DFT-PBE predicts that Ga$_5$AlAs$_6$ (C222, #21) (+1% biaxial strain in the (001) plane) has a calculated minimum direct band gap of 0.258 eV. DFT-PBEsol predicts that fluorite-type CoSi$_2$ (Fm$\bar{3}$m, #225) (+2.4% uniaxial strain along [111]) has a lattice constant a of 5.332 angstrom, a crystallographic density D$_x$ of 5.046 g/cm3, an avg. NN distance r$_{NN}$ of 2.302 angstrom, a shortest center-to-vertex distance in the Co coordination polyhedron of 2.302 angstrom, a longest Co bond length in the first coordination shell of 2.329 angstrom and an average transverse strain of -0.664 %. In experiments on unstrained CoSi2 (CaF2 type, Fm-3m), a = 5.37 Å. In experiments on unstrained CoSi2 (cubic, Fm-3m), the density is 4.9 g/cm³ (298 K). DFT (LDA) gives Fe$_4$CoMn (Pm, #6) (remark: doubtful: it includes the strain energy of another functional's geometry) an E$_f$ of 0.08 eV per atom. PET-OMat-S (machine-learned potential) predicts that BiFeTe$_3$ (Pm$\bar{3}$m, #221) has a B$_0$ of 55 GPa.